Simulation summary

(110) SrTiO₃/SrZrO₃ perovskite SL, 1 and 3 cation planes in turn, stress-free by HSE06 on r2SCAN+rVV10 geometries (remark: not checked against measurements) => energy with respect to 0.25 SrTiO₃ + 0.75 SrZrO₃ in their perovskite phases 49.4 meV per formula unit